{"compound": "RbKLi₂Cd₂Te₄", "space_group": "C222, no. 21", "method": "HSE06 hybrid DFT", "remark": "without LO-TO splitting", "top optical phonon [cm-1]": 299}
{"compound": "SrAg₂Al₃", "space_group": "P6/mmm, no. 191", "method": "PET-OMat-S (machine-learned potential)", "remark": "without LO-TO splitting", "top optical phonon [cm-1]": 310}
{"compound": "Na₄UO₅", "space_group": "I4/m, no. 87", "system": "uniaxial strain ε = +1.5% along [001]", "method": "r2SCAN meta-GGA", "remark": "without LO-TO splitting", "top optical phonon [cm-1]": 678}
{"compound": "cubic perovskite CsCdCl₃", "method": "r2SCAN meta-GGA", "remark": "without LO-TO splitting", "top optical phonon [cm-1]": 235}
{"compound": "BaCuZnGe₂", "space_group": "I4̄m2, no. 119", "method": "HSE06 hybrid DFT", "remark": "without LO-TO splitting", "top optical phonon [cm-1]": 191}
{"compound": "Ag₂CdSiSSe₃", "space_group": "Cm, no. 8", "method": "DFT (PBEsol)", "remark": "without LO-TO splitting", "top optical phonon [cm-1]": 463}
{"compound": "InGa₃Sb₂As₂", "space_group": "P3m1, no. 156", "method": "PET-OMAD-S (machine-learned potential)", "remark": "without LO-TO splitting", "top optical phonon [cm-1]": 240}
{"compound": "C₂H₉N₄O₄As", "space_group": "Cc, no. 9", "method": "SevenNet-0+D3(BJ) (machine-learned potential)", "remark": "without LO-TO splitting", "top optical phonon [cm-1]": 3391}
{"compound": "KSiO₂H", "space_group": "Cmcm, no. 63", "method": "DFT (PBEsol)", "remark": "without LO-TO splitting", "top optical phonon [cm-1]": 2109}
{"compound": "Sr₂CaSnO", "space_group": "P4/mmm, no. 123", "method": "DFT (PBEsol)", "remark": "without LO-TO splitting", "top optical phonon [cm-1]": 281}
{"compound": "Hf₂FeIr₂NiAl₂", "space_group": "P4̄m2, no. 115", "method": "DFT (PBEsol)", "remark": "without LO-TO splitting", "top optical phonon [cm-1]": 306}
{"compound": "Ni2Cu4Al9", "space_group": "P-3m1", "method": "EAM (force field)", "remark": "without LO-TO splitting", "top optical phonon [cm-1]": 308}
{"compound": "Mg₄PtRh", "space_group": "Cmmm, no. 65", "method": "PET-OMat-S (machine-learned potential)", "remark": "without LO-TO splitting", "top optical phonon [cm-1]": 315}
{"compound": "NbMnNiAl", "space_group": "F4̄3m, no. 216", "method": "MACE-MPA-0 (machine-learned potential)", "remark": "without LO-TO splitting", "top optical phonon [cm-1]": 284}
{"compound": "Mo₂S₂SeTe", "space_group": "P3m1, no. 156", "method": "DFT-LDA", "remark": "without LO-TO splitting", "top optical phonon [cm-1]": 438}
{"compound": "Ga4Al4N5As3", "space_group": "P3m1", "method": "PET-OMat-S (machine-learned potential)", "remark": "without LO-TO splitting", "top optical phonon [cm-1]": 757}